{"compound": "Sc5Fe2Cu", "space_group": "Fmmm", "system": "Au substituting for Cu, 1 in 4", "method": "PET-OMat-S (machine-learned potential)", "energy of substitution [eV]": -1.51}